RhCa₂SrO₆ (P2₁/c) | r2SCAN | ΔE to next VB (same spin) 0.00 eV
Tl2MnNp2S6 (C2/m) | r2SCAN+rVV10 | ΔE to next VB (same spin) 0.10 eV
CuSrBaO₃ (Imm2) | r2SCAN | ΔE to next VB (same spin) 0.77 eV
Zn2GaV3O8 (R-3) | r2SCAN+U | ΔE to next VB (same spin) 0.00 eV
NpAcK₂Te₄ (P2/m) | r2SCAN+rVV10 | ΔE to next VB (same spin) 0.21 eV
CoFr₂O₃ (Cmcm) | r2SCAN+U | ΔE to next VB (same spin) 0.00 eV
PuCs₂F₆ (P3̄m1) | r2SCAN | ΔE to next VB (same spin) 0.00 eV | absolute VBM↑–VBM↓ separation 2.69 eV
C10H6Cu3N16O4 (P21/c) | r2SCAN+rVV10 | ΔE to next VB (same spin) 0.00 eV
Ru₂NiBaO₈ (C2/m) | r2SCAN+U | ΔE to next VB (same spin) 0.11 eV
Rb2NiPd2O6 (C2/m) | r2SCAN+U | ΔE to next VB (same spin) 0.00 eV
Mo₂TlO₂Cl₇ (P1̄) | r2SCAN+U+rVV10 | ΔE to next VB (same spin) 0.07 eV
MnKPO₄ (P1̄) | r2SCAN+U | ΔE to next VB (same spin) 0.01 eV
Ni₃O₄ (Cmmm) | r2SCAN+U | ΔE to next VB (same spin) 0.02 eV
ReCs₃F₈ (P6₃mc) | r2SCAN | ΔE to next VB (same spin) 0.00 eV | absolute VBM↑–VBM↓ separation 1.31 eV
CoRaF₆ (P1̄) | r2SCAN+U | ΔE to next VB (same spin) 0.00 eV
Np₂Li₆O₇ (P1̄) | r2SCAN | ΔE to next VB (same spin) 0.00 eV
RuSc₂Na₂O₆ (C2/m) | r2SCAN | ΔE to next VB (same spin) 0.55 eV
CoPdPt2O6 (Cmmm) | r2SCAN+U | ΔE to next VB (same spin) 0.47 eV
BaCuCmTe₃ (Cmcm) | r2SCAN+rVV10 | ΔE to next VB (same spin) 0.00 eV
NbFeO₄ (C2/m) | r2SCAN+U | ΔE to next VB (same spin) 0.10 eV
PuLi₂K₂O₄ (C2/m) | r2SCAN | ΔE to next VB (same spin) 0.04 eV
CeNiP₂O₈ (P3̄m1) | r2SCAN+U | ΔE to next VB (same spin) 0.00 eV
PaLi₂Cl₆ (P4₂/mnm) | r2SCAN | ΔE to next VB (same spin) 0.00 eV | absolute VBM↑–VBM↓ separation 2.64 eV
KCeS₂O₈ (P1̄) | r2SCAN+U | ΔE to next VB (same spin) 0.00 eV | absolute VBM↑–VBM↓ separation 2.03 eV